Compound  Symmetry  Functional  Magnetization M [μB/atom]
Hf₉Ta₇N₂₄  P2  DFT (r2SCAN)  0.0
Ga₇AlO₁₂  P-1  DFT (r2SCAN)  0.0
MgV2O6  C2/m  PBE0  0.0
WReAl₂Ge₂  P4mm  DFT (LDA)  0.0
Li₂CdSiSe₄  Pmn2₁  DFT (r2SCAN)  0.0
Pb₅O₈  R-3m  hybrid DFT (HSE06)  0.0
hafnium vanadate  P6₃/mmc  DFT (r2SCAN)  0.0
Fe₂Co₃Al  P-3m1  DFT (r2SCAN)  1.7
Ba₂LuSi₂O₂S₄F₃  P4/mmm  DFT (r2SCAN)  0.0
Ba₃NF₃  P2₁/m  r2SCANh  0.0
Cu₄SeS₃  P4mm  r2SCAN+rVV10  0.0
Ba₂Hg₅In  Pmmn  DFT (r2SCAN)  0.0